Calculated properties

hcp Pb (space group P63/mmc), started as C2/m by RPA@r2SCAN (remark: doubtful: it includes the strain energy of another functional's geometry) → energy relative to the fcc structure 25.25 meV/atom
bcc copper by vdW-DF-cx (remark: doubtful) → energy relative to the fcc structure 30.60 meV/atom